Simulation summary

Fe2Rh3Pd (space group P4/mmm, tetragonal) by r²SCAN → largest atomic magnetic moment 3.30 μB, magnetisation μ0M 0.00 T, unsigned degree of spin polarisation at EF 0.00 %, min(E_non-FM) − EFM -33 meV per magnetic atom